Q: What does r2SCAN meta-GGA give for tetragonal Ag8Cu in I4/mmm?
A: The mass per unit volume is 10.26 g/cm³, the formation energy ΔE_cp relative to the most competing phases is 30 meV per atom, the cohesive energy per atom is 2.95 eV per atom and the total density of states (TDOS) at E_F is 0.25 per eV per atom.

Task: estimate the r2SCAN meta-GGA result for the (010) surface of GdIr in Cmcm.
Answer: electron work function 3.19 eV

Q: What does r2SCAN meta-GGA give for CuAlTeSe in Cc?
A: The bulk modulus K is 63 GPa.

Task: estimate the r²SCAN+rVV10 result for tetragonal CuOPTh in P4/nmm.
Answer: mean atomic volume 15.6 Å³/atom

Task: estimate the r²SCAN+U result for monoclinic FFeO3Se in P21/c.
Answer: thermal-conductivity-weighted median phonon mean free path Λ_50 at room temperature (Boltzmann transport, r2SCAN with Hubbard U) 45.9 nm and r2SCAN+U BTE 4ph share of heat-carrying phonon scattering at room temperature 10.3 %

Task: estimate the r2SCAN meta-GGA result for the (114) facet of tetragonal AgAl3Zr12 in P4/mmm.
Answer: surface formation energy 1.75 J/m²

Task: estimate the r2SCAN meta-GGA result for the (210) facet of cubic Be2Co in Fd-3m.
Answer: surface formation energy 2.84 J/m²

Q: What does r²SCAN+rVV10 give for SiSeS in P21/c?
A: The formation energy from the elements is -0.63 eV per atom.

Task: estimate the r²SCAN+rVV10 result for the (100) facet of orthorhombic Ag2GeTe3 in Cmc21.
Answer: surface formation energy 0.27 J/m²

Task: estimate the r²SCAN+rVV10 result for triclinic Ba3NbO6 in P1.
Answer: mean atomic volume 17.3 Å³/atom

Task: estimate the r2SCAN meta-GGA result for cubic Ga2Ni6Tb3 in Im-3m.
Answer: mass per unit volume 9.31 g/cm³, formation energy ΔE_cp relative to the most competing phases -13 meV per atom and total density of states (TDOS) at E_F 0.69 per eV per atom

Q: What does r²SCAN, harmonic give for hexagonal AuCd3 in P63cm?
A: The r2SCAN wavenumber of the highest optical mode at Γ excluding the non-analytical term is 157 1/cm, the largest imaginary phonon frequency (r2SCAN, given as negative, 0 if none) is -13 1/cm, the r2SCAN wavenumber of the lowest Γ-point optical phonon (negative when imaginary) is -13 1/cm, the highest lattice vibrational frequency from the r2SCAN meta-GGA is 160 1/cm and the r2SCAN minimum phonon frequency ω_min over cell-doubling modes (< 0 if imaginary) is -8 1/cm.

Q: What does r2SCAN meta-GGA give for rhombohedral La2PSe in R-3m?
A: The twice the first moment of the Eliashberg function α²F(ω) in r2SCAN is 90 meV² and the r2SCAN logarithmically averaged phonon energy ħω_log is 16.1 meV.

Task: estimate the r²SCAN, with independent particles result for Nb5Se8 in C2/m (gap: HSE06, wavelength: 193, period: 100, width: 30, height: 150).
Answer: film refractive index at 193 nm 1.89 and film k at 193 nm 2.20

Task: estimate the r2SCAN meta-GGA result for tetragonal CaLi2S4Si in I-42m.
Answer: hydrostatic charge constant (d_h) 0.0 pC/N, maximum shear piezoelectric coefficient 21.7 pC/N and max. thickness-shear k² 2.0 %

Task: estimate the r2SCAN meta-GGA result for wurtzite-stannite copper cadmium germanium sulfide.
Answer: lattice thermal conductivity along the most conductive direction at room temperature (BTE, r2SCAN) 4.89 W/mK

Task: estimate the r²SCAN+rVV10 result for trigonal sodium hexahydroxyplatinate in P-3.
Answer: formation energy from the elements -1.22 eV per atom

Task: estimate the phonons alone in PBEsol, at 300 K result for hexagonal BP2Ru3Sc3 in P-62m.
Answer: electron mean free path λ (300 K) 8.4 nm

Task: estimate the GGA-PBEsol result for the (20-3) facet of monoclinic OZn2Zr4 in C2/m.
Answer: electron work function 3.66 eV

Q: What does r2SCAN meta-GGA give for the (111) surface of Ca2FeIrO6 in P21/c?
A: The surface formation energy is 1.27 J/m².

Task: estimate the Boltzmann equation in r²SCAN+rVV10 result for tetragonal AgAlMg2S4 in I-42m.
Answer: Wigner coherence term as a fraction of the total lattice thermal conductivity at room temperature (r2SCAN, Boltzmann transport) 4.21 %, κ_ph anisotropy ratio (max/min, 300 K, r2SCAN-BTE) 1.01, minimum over directions of the lattice thermal conductivity κ_l at room temperature from r2SCAN Boltzmann transport 3.77 W/mK, mean relative spectral width of the phonon modes at room temperature from Boltzmann transport theory at the r²SCAN level 2.17 % and r²SCAN+rVV10 κ_l,avg at room temperature 3.8 W/mK

Task: estimate the r2SCAN meta-GGA result for triclinic O8SSb2Te in P-1.
Answer: mass per unit volume 4.78 g/cm³, formation energy ΔE_cp relative to the most competing phases -11 meV per atom and cohesive energy per atom 4.11 eV per atom

Task: estimate the HSE06 with spin-orbit coupling where it matters, at 300 K result for AgCdInSe3 in Cm.
Answer: m*_DOS,h (HSE06) 1.19 mₑ

Q: What does r2SCAN meta-GGA give for orthorhombic GeInPt in Cmce?
A: The shear modulus μ is 39 GPa and the elastic modulus is 106 GPa.